Calculated properties

Ti-Nb-Mo compound TiNbMo2 (Imm2) by MACE-MPA-0 (machine-learned potential) -> volume 16.4 Å³ per atom
orthorhombic caesium lead bromide (Pnma) by HSE06@PBE -> computed smallest direct gap 3.748 eV
CaFCl (P3m1), two-dimensional crystal, 1 monolayer by PBE+D3(BJ) -> hole mass (harmonic mean over directions) 1.524 m_e
MnP-type zirconium monotelluride(010) surface, thickness t = 9.3 Å by PBE -> density of states within about 0.2 eV of the Fermi level 0.650 states/eV per atom
Mo2SSe2Te (P3m1), neutral selenium monovacancy (site 1 of 2), referenced to the elemental phases, 24 atoms per supercell, biaxial ε∥ = +1.6% in (0001) by MACE-MPA-0+D3(BJ) (machine-learned potential) -> formation energy 3.10 eV
TiSiO4 (Cmmm) by r²SCAN -> volume 9.1 Å³ per atom
Ti2ZrCN2 (I4mm), substitutional boron on the nitrogen site (next to 2 Ti and 4 Zr), substitution level 1/10 by r²SCAN -> substitution energy 3.51 eV
BiSbSeTe2 (P2_1/m), two-dimensional crystal, 1 monolayer by r2SCAN+D3(BJ) -> hole mass (harmonic mean over directions) 0.667 m_e
Au-Cd compound AuCd3 (Pm-3m), (111)-oriented surface, thickness t = 9.8 Å by revPBE -> work function 4.15 eV
marcasite iron disulphide, neutral antisite sulfur on the iron sublattice, cell size N_atoms = 24 by PBE (remark: doubtful: the moment doesn't fit the electron count, so bands are partly filled on this k-mesh) -> net spin moment of the cell 1.402 μB, largest spin moment on one atom 0.272 μB
C (Fd-3m), (110) surface, 6.3 Å film, hydrogen-capped by PBE+D3(BJ) (remark: doubtful: it includes the strain energy of another functional's geometry) -> surface energy relative to the bulk and H2 molecules -0.602 J/m²
Zn5S4Se (R3m) by PBE -> mean electron effective mass 0.15 electron masses
SnGeSe2 (P2_1/m), two-dimensional crystal, layer count 2 by rev-vdW-DF2 -> mean distance to the nearest neighbour 2.644 Å, height between the outermost atoms 19.81 Å, mean spacing of the layers 11.36 Å
MgCdTe2 (magnesium cadmium telluride) (R3m) by PBE -> lattice constant a 4.646 Å, lattice constant c 22.69 Å, density 4.604 g/cm³, mean distance to the nearest neighbour 2.832 Å, shortest distance between two atoms 2.822 Å
In-Al-Bi compound InAlBi2 (P-4m2), substitutional silicon on the aluminum site, substitution level 1/8 by SevenNet-l3i5+D3(BJ) (machine-learned potential) -> substitution energy 0.50 eV
Pt6Si2Ge (P-6) by r²SCAN -> formation energy -0.56 eV per atom